Simulation summary

Crystal; Symmetry; System; Method; E_form [eV]
PtAu; R-3m; Au_Pt^{×}, supercell of 32 atoms, under gold-rich conditions; r²SCAN; 0.1